Calculated properties

Formula	Symmetry	Functional	Result
TaSe3	P21/m	optB86b-vdW	ρ_calc 7.99 g cm⁻³; formation energy with respect to competing phases 18 meV atom⁻¹; total DOS at the Fermi energy 0.22 per eV per atom
silver gold gallium telluride AgAuGa₂Te₄	Pc	r²SCAN+rVV10	ρ_calc 6.65 g cm⁻³; formation energy with respect to competing phases 27 meV atom⁻¹; cohesive energy (E_coh) 3.14 eV per atom
lithium aluminum silicide LiAlSi	F-43m	DFT-r2SCAN	ρ_calc 1.99 g cm⁻³; formation energy with respect to competing phases -102 meV atom⁻¹; cohesive energy (E_coh) 3.54 eV per atom
AgScTe2	R-3m	r²SCAN+rVV10	ρ_calc 6.41 g cm⁻³; formation energy with respect to competing phases 62 meV atom⁻¹; cohesive energy (E_coh) 3.97 eV per atom
cobalt aluminum silicide Co₂AlSi₂	P3m1	DFT-r2SCAN	ρ_calc 5.55 g cm⁻³; formation energy with respect to competing phases -23 meV atom⁻¹; cohesive energy (E_coh) 4.96 eV per atom; total DOS at the Fermi energy 0.27 per eV per atom
Ti2FeNiSn2	P-4m2	DFT-r2SCAN	ρ_calc 6.94 g cm⁻³; formation energy with respect to competing phases 81 meV atom⁻¹; cohesive energy (E_coh) 4.53 eV per atom; total DOS at the Fermi energy 0.42 per eV per atom
dysprosium gallium telluride DyGaTe	P-3m1	r²SCAN+rVV10	ρ_calc 7.04 g cm⁻³; formation energy with respect to competing phases 194 meV atom⁻¹; total DOS at the Fermi energy 0.25 per eV per atom
Mg₂Cd₂InAsSe₄	R3m	DFT-r2SCAN	ρ_calc 4.65 g cm⁻³; formation energy with respect to competing phases 14 meV atom⁻¹; cohesive energy (E_coh) 3.05 eV per atom